DFT results

La- and F-doped o-Hf0.5Zr0.5O2 (Pca2₁), La on 3.12% of cation sites and F on 1.56% of anion sites (stress-free, one quasi-random Zr16Hf15LaO63F cell, single domain, axis 1 the long one and 3 along the polarization as counted from fluorite) was studied in DFT (LDA) (remark: not checked against measurements), where its piezoelectric constant e33 equals -1.67 C/m², its piezoelectric constant e31 equals -1.27 C/m², its piezoelectric constant e32 equals -1.50 C/m², its piezoelectric constant e15 equals -0.18 C/m² and its piezoelectric constant e24 equals 0.76 C/m².

Within DFT-r2SCAN, polar orthorhombic HfO2 (No. 29) with 3.12% of the anions replaced by N and 1.56% of the O sites vacant to balance charge (stress-free, Hf32O61N2 cell, single domain, axis 1 the long one and 3 along the polarization as counted from fluorite) (remark: not checked against measurements) is found to have a piezoelectric constant e33 of -0.98 C/m², a piezoelectric constant e31 of -1.56 C/m², a piezoelectric constant e32 of -1.28 C/m², a piezoelectric constant e15 of -0.22 C/m² and a piezoelectric constant e24 of 0.61 C/m².

Within DFT (LDA), wz-ZnO with a cation-site Be concentration of 8.33% ((0001) film at +2% biaxial strain, one quasi-random Zn44Be4O48 cell, single domain) (remark: not checked against measurements) is found to have a piezoelectric constant e33 of 1.57 C/m², a piezoelectric constant e31 of -0.51 C/m², a piezoelectric constant e15 of -0.44 C/m² and a piezoelectric constant e31,f of a clamped film of -1.36 C/m².